formula	symmetry	case	theory	remark	cell volume per atom [Å³ per atom]
Ga5NAs2Sb2	R3m	-	HSE06	-	22.9
Co4PtNi4	I4/mmm	-2.4% uniaxial strain along [100]	PBEsol	-	10.8
Cd₆S₂Se₃Te	No. 6	-	Stillinger-Weber (force field)	-	27.7
Ca2Si3O8	C2/m	-1% biaxial strain in the (001) plane	PET-OMat-S (machine-learned potential)	-	10.6
Mn₃Co₂PtNi₂	No. 42	-	SevenNet-l3i5 (machine-learned potential)	doubtful: it relaxed to a cell whose proportions differ from the given one's by over 8%	12.0
Rb₂BaZn₂S₄	No. 12	-	r²SCAN	-	29.1
Ga₄AlN₂As₃	No. 160	at 10 GPa	PBEsol	-	16.1
Cs₂NaYbCl₆	No. 225	-	PBEsol	-	29.6